formula, case, functional, remark, result
"SiO₂(101) (α-cristobalite, single SiOH: 4.9 nm⁻²)", "C atom (in C6H15HfO3; bonded to 3 H and C; one of 4 alike) of the adsorbed product of the step O-Hf(OiPr)3* + H2O → O-Hf(OH)(OiPr)2* + iPrOH (earlier: Hf(OiPr)4 monomer binds at O-H and loses OiPr as iPrOH), coverage 0.61 × 10¹⁴ cm⁻²", r2SCAN ΔSCF on r2SCAN+rVV10 geometries, not checked against measurements; the product may have lower forms, core-level C 1s binding-energy shift (relative to C bonded to 3 H and C in gaseous Hf(OiPr)4) -0.12 eV; initial-state part of the C 1s shift (relative to C bonded to 3 H and C in gaseous Hf(OiPr)4) 0.51 eV; final-state (screening) part of the C 1s shift (relative to C bonded to 3 H and C in gaseous Hf(OiPr)4) -0.63 eV
"Ru(0001)-p(2×2)-O (θ = 1/4, hcp sites)", "C atom (bonded to 2 N, and to O of the surface) of intact adsorbed 1,3-dimethylimidazol-2-ylidene, coverage 0.99 × 10¹⁴ cm⁻²", r2SCAN ΔSCF on r2SCAN+rVV10 geometries, not checked against measurements; a bond of the surface opens, "core-level C 1s binding-energy shift (relative to C bonded to 2 N in gaseous IMe, after adding the adsorbate-free surface's work function) 2.96 eV; initial-state part of the C 1s shift (relative to C bonded to 2 N in gaseous IMe, after adding the adsorbate-free surface's work function) 5.97 eV; final-state (screening) part of the C 1s shift (relative to C bonded to 2 N in gaseous IMe, after adding the adsorbate-free surface's work function) -3.01 eV"
a-HfO₂ (6.7 OH/nm²), "C atom (in C5HF6O2; bonded to 3 F and C; one of 2 alike) of reacted hexafluoroacetylacetone (enol) (split into C5HF6O2 (on Hf) and H (on O)), coverage 0.84 × 10¹⁴ cm⁻²", HSE06 ΔSCF on r2SCAN+rVV10 geometries, "not checked against measurements; one small patch, and a learned potential made the glass; other products may be lower", "C 1s core-level shift with respect to the C atom of gaseous hexafluoroacetylacetone that is bonded to 3 F and C and lies 1.34, 1.34, 1.34 and 1.52 Å from its heavy neighbours -2.16 eV"
(111) surface of iridium with 25% of its fcc hollows occupied by oxygen in a 2×2 superstructure, "C atom (bonded to H, 2 C and Ru; one of 7 alike) of intact adsorbed Ru(EtCp)2, coverage 0.98 × 10¹⁴ cm⁻²", r2SCAN ΔSCF on r2SCAN+rVV10 geometries, "not checked against measurements; partly dissociated, with a bond stretched by over 18%; the hole is probably overscreened in this small cell", "C 1s binding energy shift relative to C bonded to H, 2 C and Ru in gas-phase Ru(EtCp)2 (1.43, 1.43 and 2.18 Å from its heavy neighbors), with the adsorbate-free surface's work function added 0.85 eV; final-state (screening) part of the C 1s shift (relative to C bonded to H, 2 C and Ru in gaseous Ru(EtCp)2, 1.43, 1.43 and 2.18 Å from its heavy neighbours, after adding the adsorbate-free surface's work function) -1.37 eV"
hydrogen-passivated Si(100)-2×1 surface with a single H on every dimer atom, "C atom (in CH3O; bonded to 3 H and O) of reacted HCHO (turned into CH3O (with H from the slab, on Si)), coverage 0.85 × 10¹⁴ cm⁻²", PBEsol ΔSCF on r2SCAN+rVV10 geometries, not checked against measurements; other products may be lower, C 1s core-level shift (CLS) referenced to C coordinated by 2 H and O in gas-phase HCHO -3.80 eV
Mo(110) (clean surface), "C atom (bonded to H, 2 C and Mo; one of 6 alike) of intact adsorbed Mo(C6H6)2, coverage 0.89 × 10¹⁴ cm⁻²", PBEsol ΔSCF on r2SCAN+rVV10 geometries, "not checked against measurements; partly dissociated, with a bond stretched by over 18%; at best metastable, as a reacted form is lower", "core-level C 1s binding-energy shift (relative to C bonded to H, 2 C and Mo in gaseous Mo(C6H6)2, after adding the adsorbate-free surface's work function) -0.64 eV"
amorphous Al2O3 with 7.2 OH per nm², "C atom (bonded to O and Ru; one of 2 alike) of intact adsorbed RuCpEt(CO)2, coverage 0.90 per nm²", PBEsol ΔSCF on r2SCAN+rVV10 geometries, "not checked against measurements; one small patch, and a learned potential made the glass; the surface is metastable, as it has a lower form", core-level C 1s binding-energy shift (relative to C bonded to O and Ru in gaseous RuCpEt(CO)2) -0.15 eV